Simulation summary

Crystal & Case & Functional & Remark & Result \\
\hline
halite-structure MgO with 2 Hf and 2 vacancies on the Mg sublattice per 16 formula units & lowest arrangement found, stress-free, space group C2/m, pseudocubic axes a ≤ b ≤ c & PBEsol on r²SCAN+rVV10 geometries & not checked against measurements & average oxygen Born charge along a -2.10 e; average Born effective charge of O along the b axis -2.07 e; average dynamical effective charge of oxygen in the c direction -2.07 e \\
(Mg, La) co-substituted perovskite BaTiO3 (1 Mg on Ti sites and 2 La on Ba sites per 8 formula units) & lowest arrangement found, stress-free, space group Cm, pseudocubic axes a ≤ b ≤ c & PBEsol on r²SCAN+rVV10 geometries & not checked against measurements & average oxygen Born charge along a -3.06 e; average Born effective charge of O along the b axis -2.94 e; average dynamical effective charge of oxygen in the c direction -2.94 e \\
perovskite SrTiO3 with 1 Na for Sr and 1 Nb for Ti in 8 formula units & one quasi-random cell, stress-free, space group Cm, pseudocubic axes a ≤ b ≤ c & PBEsol on r²SCAN+rVV10 geometries & not checked against measurements & average oxygen Born charge along a -3.12 e; average Born effective charge of O along the b axis -3.15 e; average dynamical effective charge of oxygen in the c direction -3.15 e \\
(Na, Nb) co-substituted perovskite SrTiO3 (4 Na on Sr sites and 4 Nb on Ti sites per 8 formula units) & one quasi-random cell, stress-free, space group P1, pseudocubic axes a ≤ b ≤ c & PBEsol on r²SCAN+rVV10 geometries & not checked against measurements & average oxygen Born charge along a -3.14 e; average Born effective charge of O along the b axis -3.05 e; average dynamical effective charge of oxygen in the c direction -2.88 e \\
BaZrO3 (perovskite, 8 f.u.) with 1 N-for-O and 1 F-for-O substitutions & lowest arrangement found, stress-free, space group Pmm2, pseudocubic axes a ≤ b ≤ c & PBEsol on r²SCAN+rVV10 geometries & not checked against measurements; its symmetry isn't settled & average oxygen Born charge along a -3.02 e; average Born effective charge of O along the b axis -3.03 e; average dynamical effective charge of oxygen in the c direction -2.74 e; average nitrogen Born charge along a -2.12 e; average Born effective charge of N along the b axis -2.12 e; average dynamical effective charge of nitrogen in the c direction -5.58 e \\
perovskite BaTiO3 with 1 Y for Ba and 1 Al for Ti in 8 formula units & one quasi-random cell, stress-free, space group Cm, pseudocubic axes a ≤ b ≤ c & PBEsol on r²SCAN+rVV10 geometries & not checked against measurements & average oxygen Born charge along a -3.05 e; average Born effective charge of O along the b axis -3.05 e; average dynamical effective charge of oxygen in the c direction -2.86 e \\
Mg-doped rock-salt BaO (1 Mg replacing Ba in 16 formula units) & stress-free, space group R3m, pseudocubic axes a ≤ b ≤ c & PBEsol on r²SCAN+rVV10 geometries & not checked against measurements & average oxygen Born charge along a -2.67 e; average Born effective charge of O along the b axis -2.67 e; average dynamical effective charge of oxygen in the c direction -2.67 e \\
(Na, Nb) co-substituted perovskite CaTiO3 (2 Na on Ca sites and 2 Nb on Ti sites per 8 formula units) & one quasi-random cell, stress-free, space group P1, pseudocubic axes a ≤ b ≤ c & PBEsol on r²SCAN+rVV10 geometries & not checked against measurements & average oxygen Born charge along a -3.08 e; average Born effective charge of O along the b axis -3.05 e; average dynamical effective charge of oxygen in the c direction -2.95 e \\
(Nd, Al) co-substituted perovskite CaTiO3 (3 Nd on Ca sites and 3 Al on Ti sites per 8 formula units) & one quasi-random cell, stress-free, space group P1, pseudocubic axes a ≤ b ≤ c & PBEsol on r²SCAN+rVV10 geometries & not checked against measurements & average oxygen Born charge along a -2.75 e; average Born effective charge of O along the b axis -2.79 e; average dynamical effective charge of oxygen in the c direction -2.71 e \\
anatase TiO2 with 2 Y for Ti and 1 O vacancy in 24 formula units & lowest arrangement found, stress-free, space group Pm, the ideal anatase cell's axes a ≤ b & PBEsol on r²SCAN+rVV10 geometries & not checked against measurements & average oxygen Born charge along a -3.00 e; average Born effective charge of O along the b axis -3.15 e; average dynamical effective charge of oxygen in the c direction -2.76 e \\